Computed values

[rev-vdW-DF2 on r2SCAN+rVV10 geometries] lone W atom on free-standing graphene with a divacancy edge-decorated by one H per rim atom (4 rim atoms) (remark: the same calculation in r2SCAN+rVV10 missed its lab check): energy at the top of the pass-through barrier, relative to the atom far from the sheet = -0.32 eV, energy at the through-sheet saddle point with respect to an adatom on the defect-free sheet = 0.36 eV
[PBEsol (partly with r2SCAN force constants) + T-matrix and Boltzmann transport] ZnInGaO₄ in R3m, P_Ga, orientationally averaged, ordered configuration, 1×10²⁰ cm⁻³ defects in the +2 charge state, without scattering by free carriers (remark: the same calculation in r2SCAN missed its lab check on dopants that give free carriers; the defect's scattering is probably a little low; the real, disordered material conducts heat much less well): κph at T = 200 K = 32.8 W/mK, κph at T = 400 K = 14.5 W/mK, κph at T = 600 K = 9.32 W/mK
[r²SCAN] W in Im3̄m, Ti_W (remark: not checked against measurements): dissolution energy of Ti, referenced to bulk Ti = -0.81 eV
[ωB97M-V//ωB97X-D3(BJ)] gas-phase dissociation RhCp2 → RhCp + Cp (remark: not checked against measurements): bond cleavage energy at 0 K = 3.68 eV
[vdW-DF2] HNEtMe adsorbed on bare NiAl(110), adsorbed without dissociation, 1.08/nm² (remark: the same calculation in r2SCAN+rVV10 missed its lab check): adsorption energy (negative if bound) = -0.82 eV
[r2SCAN+rVV10] hydroxylated α-Al2O3(0001), with 15.3 bridging OH per nm², reaction O-H* + AlMe2(OiPr) → O-AlMe2* + iPrOH (first ligand exchange), lateral cell size 1.37 nm² (remark: not checked against measurements): initial-state adsorption energy ΔE_ads (negative if energetically favourable) = -2.27 eV, final-state energy with the by-product desorbed, referenced to the isolated reactants = -0.65 eV, E(separated products) − E(separated reactants) at the best site found = -1.10 eV, energy change on going from infinitely separated reactants to surface-bound products, before any desorb = -2.06 eV, ΔE_des (gaseous product) = 1.41 eV
[a collision-limit estimate on CCSD(T)//PBE0-D3(BJ) with Lindemann falloff] the gas-phase reaction cyclo[CH(CH2CH3)CH2CH2CH2CH2] → cyclo[CH(CH2)CH2CH2CH2CH2] + CH3 (remark: not checked against measurements): log10 of the upper limit to the rate constant in s⁻¹ at 300 °C in 100 Pa of N₂ = -14.4
[r2SCAN + T-matrix and Boltzmann transport] GaAs, Nᵢ, charge state -1, free-carrier scattering neglected (remark: this method missed its lab check on dopants that give free carriers; the defect's scattering is probably a little low; rough, as an atom is too loosely held to be harmonic): lattice thermal conductivity κL (300 K, 1e17 defects/cm³) = 42.4 W/mK, phonon heat conductivity for 1 × 10¹⁸ defects per cubic centimetre at 300 K = 40.8 W/mK, lattice thermal conductivity (LTC) with 1 × 10^19 defects/cm^3 at T = 300 K = 33.3 W/mK, κ_latt(300 K) at a defect concentration of 1×10²⁰ cm⁻³ = 18.1 W/mK, κL at 300 K with 1 × 10²¹ defects/cm³ = 5.97 W/mK
[rev-vdW-DF2//r2SCAN+rVV10] methylated amorphous SiO₂ with 2.8 Si-CH₃/nm² and 1.4 OH/nm² (model of SiOCH), reaction OH* + tBuCOOH → O2CtBu* + H2O (tBuCOOH = pivalic acid), slab cell with a surface area of 1.45 nm² (remark: r2SCAN+rVV10 missed its lab check on barriers; one patch of a glass that a learned potential made; the slab may have a lower form): activation barrier relative to the adsorbed state = 1.02 eV, TS energy relative to separated reactants = 0.20 eV
[r2SCAN+rVV10] wurtzite GaN with B on 4.17% of the cation sites, (0001) film at -1% biaxial strain, one quasi-random Ga46B2N48 cell (remark: not checked against measurements): static dielectric constant perpendicular to c at fixed strain = 9.38, c-axis static dielectric constant, strain-clamped = 10.54
[ωB97M(2)//PBE0-D3(BJ)] gas-phase reaction Ti(NiPr2)(OMe)3 → TiH(OMe)3 + iPrN=CMe2 (remark: not checked against measurements): one-step enthalpy of the transition state relative to the reactants at 298 K = 172.5 kJ mol⁻¹
[r2SCAN+rVV10] Si(100) (2×1) reconstructed surface with every dimer atom capped by one Cl, reaction Cl* + BuSH → SBu* + HCl (BuSH = butanethiol), slab cell with a surface area of 1.18 nm² (remark: this method missed its lab check on barriers; the saddle covers only part of the step): activation barrier relative to the adsorbed state = 0.73 eV, TS energy relative to separated reactants = 0.37 eV
[LDA] 3.12 cat.% La + 3.12 cat.% Y co-doped tetragonal ZrO₂ (P42/nmc) with compensating O vacancies on 1.56% of O sites, unstressed, disorder represented by a single Zr₃₀LaYO₆₃ quasirandom cell (remark: the same calculation in r2SCAN+rVV10 missed its lab check): energy referenced to the polar Pca21 structure = -14.6 meV per formula unit
[r2SCAN+rVV10] tungstenite (WS₂) in P6₃/mmc, Nᵢ: nearest-neighbour N–S distance, charge state 0 = 1.67 Å, nearest-neighbour N–S distance, charge state -1 = 1.68 Å
[harmonic transition-state theory on rev-vdW-DF2] conversion of adsorbed AlH(CH₃)₂Cl and adsorbed RuCl₃ into adsorbed Al(CH₃)₂Cl and adsorbed RuHCl₃ on Al-terminated RuAl(100) (remark: this method missed its lab check on barriers; a bond is so stretched that an adsorbate may be little more than its pieces; the barrier may be far too high, as the path may not begin at the reactant's lowest pose): log10 of the forward rate coefficient in s⁻¹ per surface site at 200 °C, for unit coverages of the reactants = 3.1, log10 of the forward rate coefficient in s⁻¹ per surface site at 300 °C, for unit coverages of the reactants = 4.5, log10 of the forward rate coefficient in s⁻¹ per surface site at 400 °C, for unit coverages of the reactants = 5.6
[r2SCAN+rVV10] Si₀.₅Ge₀.₅(100)(2×1) with one H per dimer atom, after H-to-I exchange of 6.5 H/nm², A = 1.23 nm² per surface cell (remark: one random arrangement of the alloy): Q_Bader (mean, before modification) of surface Si that ends up bonded to 1 added I = 0.86 e, average Bader charge on surface Si atoms with 1 added I, after surface modification = 0.67 e, mean bond length before surface modification of the Si–Ge and Si–Si backbonds that stay unbroken (surface Si that binds 1 of the added I atoms) = 2.398 Å, post-modification mean length of intact back-bonds to Ge and Si at surface Si sites with 1 added I = 2.385 Å
[optB88-vdW//rev-vdW-DF2] the reaction Ru(C6H6)(chd)* + O* → Ru(cyclo[CCHCHCHCHCH])(chd)* + OH* on Ru(0001) precovered with 5.0 O per nm², 1.59 nm² cell, chd: 1,3-cyclohexadiene (remark: the same calculation in rev-vdW-DF2 missed its lab check on clean surfaces' barriers; the barrier may be too high, as the path starts above the reactants' lowest state; a lower path, on which other bonds change too, may exist): transition-state energy relative to the separately adsorbed reactants = 1.71 eV
[r2SCAN+rVV10] MoO2Cl2 adsorbed on TiN(111), with a full layer of NH in the places of the next N, coverage 1.08 per nm², intact (remark: an idealized termination): slab deformation energy = 0.08 eV, distortion energy of the adsorbate, E_dist,ads = 0.24 eV, interaction energy of adsorbate and substrate frozen in their adsorbed geometries = -1.47 eV, nonlocal dispersion contribution to the adsorption energy = -0.30 eV, adsorption ΔZPE = -0.01 eV, maximum adsorbate vibrational wavenumber (harmonic approximation) = 936 cm⁻¹
[rev-vdW-DF2] the reaction CH2CH* → CH2C* + H* on Ru/Si-terminated CsCl-type RuSi(110) (remark: this method missed its lab check): transition-state energy relative to the adsorbed reactant = 0.25 eV
[r2SCAN+rVV10 with PBEsol's Born charges and ε∞] rutile TiO₂ with 2 Ti replaced by Al and 1 oxygen vacancy in a supercell of 8 formula units, most stable configuration found, (100)-oriented film, +2% in-plane biaxial strain, P1 symmetry, axes of the ideal rutile cell, monodomain at 0 K and fixed strain (remark: this method missed its lab check; r2SCAN+rVV10 missed a lab check of how strain shifts anatase's soft mode; undoped rutile TiO2 comes out much too soft): out-of-plane induced polarization at 1 MV/cm (softer sense) = 2.43 μC/cm², energy stored per unit volume at a through-thickness field of 1 MV/cm of the softer polarity = 1.22 J/cm³
[ωB97M-V//ωB97X-D3(BJ)] gaseous AlMe2(CO), name: carbonyldimethylaluminium (remark: not checked against measurements; spin-contaminated): adiabatic electron affinity Eea = 0.48 eV
[TASK] N vacancy near the interface of SiO₂ on polar GaN surfaces, d = 1.3 Å into GaN, interface 1: Ga-polar GaN(0001)/SiO₂ (remark: one site in one model; shallow levels aren't counted; the defect moves or rebonds away from this site; includes a wider rearrangement of the stack; its rebonding leaves an atom further out short of a bond): stable defect charge at EF − EV = 0, with EV that of GaN = 3 e, q (EF at GaN CBM) = -1 e
[RPBE//rev-vdW-DF2] the reaction Al(CH3)Cl2* → AlCl2* + CH3* on Mo(111): transition-state energy relative to the adsorbed reactant = 0.65 eV, transition-state energy relative to the gas-phase reactant = -1.78 eV
[r2SCAN+rVV10 with HSE06 band edges] InP, Cd_In, under the most favourable growth conditions for the dopant, Δμ_Cd = -0.04 eV and Δμ_In = -0.47 eV relative to the elemental phases (remark: not checked against measurements): formation energy in the -1 charge state with the Fermi level at the valence band maximum = 1.12 eV, formation energy (EF = Eg/2) = 0.42 eV